Calculated properties

gas-phase reaction WF5(SH) → WF5 + SH by a collision-limit estimate on r2SCAN-D4//PBE0-D3(BJ) (remark: not checked against measurements) -> log10 of the upper-bound first-order rate constant (s⁻¹) in the high-pressure limit at 200 °C -10.7, log10 of the upper-bound first-order rate constant (s⁻¹) in the high-pressure limit at 300 °C -5.7, log10 of the upper-bound first-order rate constant (s⁻¹) in the high-pressure limit at 400 °C -2.2
NH3 adsorbed on θ-TaN(0001) whose next N layer is fully replaced by NH, molecular adsorbate, areal density 1.12 nm⁻² by r2SCAN+rVV10 (remark: an idealized termination) -> minimum H-bond length, surface N-H···N (H···acceptor distance) 2.36 Å, largest-magnitude change in N-H bond length on adsorption (signed) 0.003 Å
adsorbed Rh cluster of size n = 5 on Ir(111), lowest-lying isomer found, unreacted with the support by GGA-PBEsol (remark: the same calculation in r2SCAN+rVV10 missed its lab check; its magnetic state differs between methods) -> energy per atom to break the cluster up completely into isolated adatoms on the surface 0.62 eV, E_form per atom (vs. bulk metal) 0.78 eV, cohesive energy per atom of the adsorbed cluster, including its bonding to the surface, vs. free atoms (positive = bound) 5.89 eV, splitting energy into 3-atom + 2-atom adsorbed clusters 1.34 eV
Al_N in an amorphous-SiO2 stack between TiN(001) electrodes carrying 1.7×10¹⁴ additional O per cm², interface 1, 2.0 Å from the electrode's outermost plane, site with 5 Ti neighbours, 8.6×10¹³ per cm² by LAK (remark: one site in one model; the defect moves or rebonds away from this site; not checked against measurements) -> formation energy at the electrode's Fermi level (against fcc Al and N2 molecules) 2.78 eV
polar Pca2₁ phase of HfO2 with 6.25 cat.% La and 3.12 cat.% W, no applied stress, one SQS realization with cell contents Hf29La2WO64 by r2SCAN+rVV10 -> volume per cation site 33.84 Å³, mean polar displacement of the anions from their fluorite sites 0.279 Å
zinc-blende SiGe (F-43m, #216), sulfur substituting for silicon, chemically ordered alloy, total spin moment of 1 μ_B in the +1 charge state and 0 μ_B in the 0 charge state by r²SCAN (remark: this method missed its lab check) -> E(0/+) - E_VBM 0.50 eV, E_CBM - E(0/+) 0.27 eV
reaction 1/2 [RuCl2(CO)3]2(g) → Ru(s) + Cl2(g) + 3 CO(g) by ωB97M-V with measured sublimation enthalpies (remark: this method missed its lab check) -> reaction enthalpy ΔH at T = 298 K 3.68 eV
glassy Si4O5N2, one CH4 molecule, site of lowest insertion energy in one supercell, nearest atom of the unperturbed glass 3.21 Å from its center, tightest contact H–O 2.49 Å by PBE0-D3(BJ) on r2SCAN+rVV10 geometries (remark: not checked against measurements; a learned potential made the glass) -> E_sol (vs. free gas, < 0 if bound) -0.32 eV
Ca2Ag7 (Cmcm, #63), r2SCAN cell and atomic positions, with c > a > b by HSE -> Fermi velocity averaged over the Fermi surface 8.54 ×10⁵ m/s
amorphous InGaZnO4 (cooled at 270 K/ps), O atom (bonded to 1 In, 1 Ga and 2 Zn; 2.82 Å from the defect) at an O vacancy (charge 0; the missing O was bonded to 2 In and 2 Zn; nearest metals Zn at 1.5 Å, Zn at 1.9 Å, In at 1.9 Å, In at 2.4 Å and Ga at 3.5 Å) by LAK on r2SCAN geometries (remark: such values missed their lab check; a learned potential made the glass) -> ¹⁷O QCC (C_Q) 3.13 MHz
AlOF in the amorphous phase, reaction AlI2* + F* + SiI4(g) → AlI3* + SiFI3(g) at a top Al atom (originally bonded to 4 F and 2 O), 1.39 nm² cell of a rebuilt version of the surface by rev-vdW-DF2//r2SCAN+rVV10 (remark: not checked against measurements; a state may be metastable; one site of one small amorphous model) -> ligand uptake energy (negative = exothermic) 1.01 eV
Br2 adsorbed on bare NiAl(110), coverage 1.08 per nm², reacted: split into 2 × Br (on Al and Ni), 1 Br-Br bond opened by r2SCAN+rVV10 -> shortest bond from adsorbate Br to surface Ni 2.54 Å, shortest bond from adsorbate Br to surface Al 2.51 Å
short-circuited IrO2(100)/Pca2_1-Hf0.5Zr0.5O2(001)/IrO2(100) heterostructure with each electrode terminated by its O plane, 4 cation planes thick, ordered alloy, rutile IrO2 strained to fit the film, abrupt single-domain model, polarization counted from cubic fluorite, polarity named as it started by r2SCAN+rVV10 (remark: not checked against measurements; rough, as the film has no bulk-like middle; the film distorted out of its phase) -> Pz(mid-film structure) − Pz(cubic fluorite) at zero field 3.7 μC cm⁻², out-of-plane strain at the film centre with respect to bulk constrained to the same in-plane lattice 1.3 %
reaction cyclo[CH(SiCl2)CHCHCHCH]* → cyclo[CH(SiCl)CHCHCHCH]* + Cl* on Si-terminated TiSi(210) (axes b < c < a) by r2SCAN+rVV10//rev-vdW-DF2 (remark: the same calculation in rev-vdW-DF2 missed its lab check) -> forward activation barrier from the adsorbed reactant 0.15 eV
gaseous Ir(acac)(CO), name: (acetylacetonato)(carbonyl)iridium by ωB97X-D3(BJ) -> Hirshfeld charge of the iridium atom 0.11 e, Hirshfeld charge on the acac ligand -0.04 e, Hirshfeld fragment charge of CO -0.06 e
H* on Rh(111) at an acac* precoverage of 1.3 nm⁻², 1.57 nm² cell, acac: acetylacetonate by optB88-vdW//rev-vdW-DF2 (remark: the same calculation in rev-vdW-DF2 missed its lab check on clean surfaces; the clean surface's cell may differ in width) -> coverage-induced change in adsorption energy from the clean surface (positive if weaker) 0.01 eV